Computed values

- TaV2Rh3Ni6 (space group C2/m, monoclinic), biaxial ε_∥ = +1.5%, (100) plane: r²SCAN DOS within ~0.4 eV of E_F 0.885 states/eV per atom, E_strained − E_unstrained 8.042 meV atom⁻¹, mean in-plane stress σ_∥ (positive = tensile) 6.740 GPa
- ZrMo2SiC4 (space group P3m1): PET-OMAD-S (machine-learned potential) elastic tensor component C44 72.96 GPa, ν_VRH 0.323, polycrystalline longitudinal sound velocity 7.138 km s⁻¹, transverse elastic wave velocity in the polycrystal 3.648 km s⁻¹, Debye temperature derived from elastic moduli 521.1 K
- C12H12Cl4N2Ni (space group P-1, triclinic): PBEsol+DMFT calculated band gap E_g 1.29 eV
- YUO4 (space group P4/mmm, tetragonal), (001) in-plane biaxial strain of +2.4%, no out-of-plane cell relaxation: GGA-PBEsol magnetic moment per atom 0.17 μB per atom
- Sc3Se2S (space group Immm, orthorhombic): MS1 DOS within ~0.2 eV of E_F 0.496 states/eV per atom
- Na2YAsO4 (space group P2/m, monoclinic): LAK (remark: doubtful: it includes the strain energy of another functional's geometry) ΔE_f -2.15 eV atom⁻¹
- Y6Te2S (space group C2/m, monoclinic): MS0 (remark: doubtful: the cell's symmetry or starting geometry may have kept it from a lower structure) DOS within ~0.2 eV of E_F 1.046 states/eV per atom
- Zn3SnHg2S6 (space group P1, triclinic), uniaxial strain ε = -1.2% along [100]: r²SCAN calculated band gap E_g 0.85 eV
- TiMnRh2 (space group P4/mmm, tetragonal), at the lattice parameters of TiMnCo2: r²SCAN calculated band gap E_g 0.00 eV
- CaGeS2 (space group Fd-3m): DD-PBE0 absorption edge at α = 10 μm⁻¹ 3.103 eV, R at 589 nm 27.25 %, RI at 589 nm 3.184, k at 589 nm 0.000, RI at 193 nm 1.728, k at 193 nm 2.966
- Ni7Pd9 (space group I4/mmm, tetragonal): HISS (remark: doubtful: it relaxed to a cell whose proportions differ from the given one's by over 8%) calculated band gap E_g 0.00 eV
- TiVMoN3 (space group P3m1, trigonal): MACE-MPA-0 (machine-learned potential) G_Hill 104.7 GPa, E_Hill 276.3 GPa, elastic tensor component C11 424.8 GPa, elastic tensor component C12 177.2 GPa, elastic tensor component C13 202.2 GPa, elastic tensor component C33 309.1 GPa
- CsTl2NbS4 (space group I-42m, tetragonal): PET-OMAD-S (machine-learned potential) ΔE_f -0.83 eV atom⁻¹
- MgZnBiSbN4 (space group Pc, monoclinic), biaxial ε_∥ = +2%, (001) plane: GGA-PBEsol absorption edge at α = 10 μm⁻¹ 1.621 eV, R at 589 nm 26.37 %, RI at 589 nm 2.498, k at 589 nm 1.155, RI at 193 nm 2.039, k at 193 nm 1.633
- Ta3Au3Zn3Al2Ga (space group P-1): PET-OMat-S (machine-learned potential) V/N 16.3 Å³ per atom
- Ni4FeGa5 (space group P4/mmm): r²SCAN ρ 8.956 g/cm3, average distance from each atom to its closest neighbor 2.477 angstrom, length of lattice vector a 2.886 angstrom, c-axis length 14.23 angstrom
- KSeO2F (space group P21/m): r²SCAN length of lattice vector a 4.516 angstrom, lattice parameter b 5.994 angstrom, c-axis length 7.048 angstrom, ρ 3.083 g/cm3, average distance from each atom to its closest neighbor 1.932 angstrom, β (conventional cell) 107.4 deg
- BaZrN2 (space group I-42d, tetragonal): GGA-PBEsol Debye temperature derived from elastic moduli 279.3 K
- BaGeS2O8 (space group R-3m, rhombohedral): HSE06 V/N 13.1 Å³ per atom
- KIBr6 (space group P-1): GGA-PBEsol (remark: doubtful) harmonic mean of the directional hole effective masses 1.177 m0
- MoCu2 (space group I4/mmm, tetragonal): r²SCAN+D3(BJ) ΔE_f 0.19 eV atom⁻¹
- TiZrSnS6 (space group R-3, rhombohedral), R-3 chemical order, 100% hetero-pairs: PBE0 (remark: doubtful: it includes the strain energy of another functional's geometry) total energy with respect to the R3-ordered phase -0.074 meV atom⁻¹
- Fe14AlSn (space group Cmmm, orthorhombic), biaxial ε_∥ = +2%, (010) plane: GGA-PBEsol length of lattice vector a 5.933 angstrom, lattice parameter b 7.879 angstrom, c-axis length 8.129 angstrom, ρ 8.106 g/cm3, average distance from each atom to its closest neighbor 2.441 angstrom, minimum first-shell distance around Al 2.466 angstrom
- C10H4Cl2N4S4 (space group P21/c): HSE06+D3 calculated band gap E_g 2.29 eV